Calculated properties

CeNiF6 (Fm-3m) | HSE06 | theoretical band gap 3.20 eV
rhombohedral Y₈SiTe₃Se₃ (R3̄m, No. 166) | r²SCAN+rVV10 | formation energy -1.58 eV/atom
MgIrPdGa (Pmmm) | r2SCAN | quadrupole coupling size (Pd) 72.1 MHz | highest NQR line (Pd) 20.3 MHz | field gradient Vzz (Ga) -6.28 ×10²¹ V/m² | field gradient's asymmetry (Ga) 0.33 | quadrupole coupling size (Ga) 26.0 MHz | highest NQR line (Ga) 13.2 MHz
triclinic CuFeIBr₃ (P1, No. 1) | r²SCAN+U+rVV10 | distance to the next valence band of its spin 0.00 eV
rhombohedral Cs₂Ce(BO₃)₂ (R3̄m, No. 166) | r2SCAN | theoretical band gap 1.55 eV
rhombohedral Mg₄Ni₅Sn₆ (R3m, No. 160) | r2SCAN | permittivity at 633 nm (ε1) -3.3 | permittivity at 633 nm (ε2) 13
orthorhombic Cs₂CrTiS₄ (Fddd, No. 70) | r²SCAN+rVV10 | other spins edge below the valence band top 1.68 eV | other spins edge above the conduction band bottom 0.43 eV
monoclinic BiAuO₂ (P2₁/m, No. 11) | r2SCAN | formation energy -0.82 eV/atom